At the r2SCAN meta-GGA level, AlGa3Ti2 in Cmmm shows a reflectance at 450 nm of 50 %, a reflectance at 550 nm of 54 %, a reflectance at 633 nm of 52 % and a reflectance at 650 nm of 52 %.
At the r2SCAN meta-GGA level, Ru3CoMn4 in P4/mmm shows an average Bader charge of Mn of 0.63 e, an average Bader charge of Co of -0.45 e and an average Bader charge of Ru of -0.69 e.
According to r2SCAN meta-GGA, Ga2ZnAgBa in I-4m2 has a bare plasma frequency ωpl of 4.77 eV, an rms electron group velocity at EF of 6.17 ×10⁵ m/s, an interconnect figure of merit ρλ of 15.8 ×10⁻¹⁶ Ω m², a ħω_p,min of 4.52 eV, a maximum Drude plasma frequency of 5.24 eV and a ρλ along the most favorable axis of 15.5 ×10⁻¹⁶ Ω m².
At the HSE06 hybrid DFT level, Y5SbAs4 in I4/m shows a calculated Eg of 0.00 eV.
At the r²SCAN+rVV10 level, La4SbTeSe2 in Imma shows a real part of the dielectric function at 633 nm of 4.1 and a dielectric loss factor ε″ at 633 nm wavelength of 3.5.
At the r2SCAN meta-GGA level, In4AgIr in I4/mcm shows an unscreened Drude plasma frequency ħω_p of 4.83 eV, a smallest principal value of unscreened ħω_p of 4.06 eV, a first (lowest) plasmon energy of 12.09 eV, a quasi-static Q_LSPR (−ε1/ε2) at 633 nm of 0.43, an opaque-surface solar absorptance α_sol of 35 % and a luminous transmittance of a 10 nm thick film of 32 %.
At the r²SCAN+rVV10 level, C8H6Cl2Cu2N4 in P2_1/c shows a magnetic moment of 0.00 μ_B/atom.
At the r²SCAN+U level, MgNi4CoO8 in P-1 shows a spin splitting between the valence band edges of 0.12 eV and a spin splitting between the conduction band edges of 0.17 eV.